Compound; Space group; Case; Method; Remark; Result
UCaLiF8; I-4, No. 82; -; PBEsol; -; "lattice constant a 5.257 Å; c 10.80 Å"
MnTi2CrZr2; Cmcm, No. 63; -; HSE06; doubtful: it relaxed to a cell whose proportions differ from the given one's by over 8%; atomic volume 16.8 Å³/atom
InCdPS; R3m, No. 160; (11-20) surface, d_slab = 6.2 Å; AM05; -; calculated smallest direct gap 1.534 eV
Al4NiY2Si2; I4/mmm, No. 139; neutral Y-site vacancy, 36-atom cell, chemical potentials of the pure elements; SevenNet-l3i5 (machine-learned potential); -; formation enthalpy 2.62 eV
Y2Pd6P3; P31m; neutral Y-on-Pd antisite (3-fold site), 33-atom cell; HSE06; -; DOS within ~0.4 eV of EF 0.348 states/eV per atom
AlGaPSb; Pm, No. 6; Zn-for-Al substitution (site 1 of 3), on 1 of 12 sublattice sites; MACE-MPA-0 (machine-learned potential); -; substitution energy E_sub 0.37 eV
SnAl2Ag9; P4/mmm, No. 123; Fe-for-Al substitution, on 1 of 4 sublattice sites; PBEsol; -; "lattice constant a 4.098 Å; c 11.99 Å; mean dopant-site bond length (CN = 12) 2.838 Å; ΔV/V (per-atom volumes) -0.614 %"
AlTa2C MAX phase; -; Pb-for-Ta substitution, on 1 of 16 sublattice sites; r2SCAN; -; DOS within ~0.4 eV of EF 0.327 states/eV per atom
MoSi2O6; C2/c, No. 15; (001) surface, d_slab = 4.9 Å; PET-MAD-S 1.6 (machine-learned potential); -; surface formation energy 1.93 J/m2
NbAu3; P4/mmm; Zn substituting for Au (next to 8 Au and 4 Nb), 1 in 24; r2SCAN; -; substitution energy E_sub -0.06 eV
W3TaS4Se4; Pm, No. 6; -; r2SCAN+D3(BJ); -; "lattice constant a 5.661 Å; unit-cell edge length b 3.273 Å; c 12.75 Å"
GaO; Immm, No. 71; (010) surface, d_slab = 9.9 Å; HSE06; -; electron affinity 2.65 eV
InMnAgTe3; P1, No. 1; -; LDA; -; maximum spin magnetic moment on a single atom 4.585 Bohr magnetons
In5N2PAs2; Imm2; -; PBEsol; -; atomic volume 21.7 Å³/atom
CaMg2Cu4; I4/mmm; neutral Ca-on-Mg antisite, 28-atom cell; r2SCAN+D3(BJ)-ATM; -; DOS within ~0.4 eV of EF 0.367 states/eV per atom
Mg5IrPd4; P4/mmm; -; PBEsol; without LO-TO splitting; highest optical phonon frequency at Γ 347 1/cm